Computed values

Q: What does GGA-PBEsol give for CaAlSiH in #129?
A: The E_form is -0.43 eV per atom.

Task: estimate the r²SCAN+rVV10 result for 3R-Lu2CCl2 (remark: without LO-TO splitting).
Answer: top zone-centre optical mode 562 cm⁻¹